Calculated properties

Q: What does GFN1-xTB (tight binding) give for Pb2TeSe in P4/mmm (remark: doubtful: the cell and its end members may not have kept one structure)?
A: The ΔE_mix vs. Fm-3m PbSe and Fm-3m PbTe is 39.52 meV per atom.